Simulation summary

compound, symmetry, functional, mixing energy relative to ScCuSe₂ and ScAgSe₂ in the C2/m structure [meV/atom]
Sc2CuAgSe4, Cm, vdW-DF, 14.06